First-principles data

[RPBE on r2SCAN geometries] P atom occupying an Ni site in amorphous Ni50Zr50, mean over sites (remark: not checked against measurements; a learned potential made the glass; only 2 sites gave a value; sites were chosen for an easy hop of the host's atom): energy gained on bringing a Ni vacancy from far away to a neighbouring site = 0.17 eV, vacancy exchange barrier with a neighboring Ni vacancy = 1.10 eV